Compound & Space group & System & Method & Remark & Result & experimental value \\
\hline
tetragonal Al3RhRu2 & P4/mmm & - & DFT-LDA & - & electronic density of states near the Fermi level (within about 0.4 eV) 0.575 states/eV per atom & - \\
monoclinic CHf4O2Zr2 & C2/m & - & HSE06 hybrid DFT & - & formation energy from the elements -1.42 eV/atom & - \\
MoSe8Ti2Zr & - & antimony replacing selenium (next to 1 Mo and 2 Ti) in a sheet, 1 of 16 replaced & r2SCAN meta-GGA & - & ΔE_sub 1.68 eV & - \\
orthorhombic Ba2HgS3 & Pnma & - & DFT (PBEsol) & - & calculated largest gap near EF 1.439 eV; calculated occupied-unoccupied gap 1.439 eV & - \\
orthorhombic Au3Pt4Zn & Fmm2 & - & PET-OMAD-S (machine-learned potential) & - & polycrystalline shear wave velocity 1.385 km s⁻¹; Debye characteristic temperature from elastic data 187.5 K & - \\
orthorhombic Al2Pd & Pnma & gallium replacing aluminum (10-fold site), 1 of 16 replaced & MS-B86bl & - & electronic density of states near the Fermi level (within about 0.4 eV) 0.214 states/eV per atom & - \\
tetragonal Al2AuLaPt & P4/nmm & (100) surface plane, film thickness 4.4 Å & HSE06 hybrid DFT & - & electron work function 3.27 eV & - \\
ScNbPt2Sn2 & Pmn21 & (100) surface, 8.8 Å film & DFT (PBEsol) & - & conduction band minimum below the vacuum level 4.12 eV & - \\
zinc-blende ZnS & F-43m & Cr substituting for Zn, 1 in 16 & r2SCAN+rVV10 & doubtful: the run may have ended in a false, metastable or unconverged electronic or spin state & calculated largest gap near EF 1.430 eV; calculated occupied-unoccupied gap 0.000 eV & undoped ZnS (zincblende, F-43m): band gap = 3.7 eV (300 K) \\
orthorhombic Al2CuGaIr2Ti3 & Amm2 & (010) surface plane, film thickness 6.2 Å & HSE06 hybrid DFT & - & electronic density of states near the Fermi level (within about 0.2 eV) 0.541 states/eV per atom & - \\
tetragonal InMg2SnSr & I4mm & (100) surface plane, film thickness 9.3 Å & HSE06 hybrid DFT & doubtful & electronic density of states near the Fermi level (within about 0.2 eV) 0.295 states/eV per atom & - \\
Ir3Ni & P4/mmm & neutral Ni vacancy, 32-atom cell, Ir-rich & r2SCAN meta-GGA & - & formation enthalpy 1.77 eV & - \\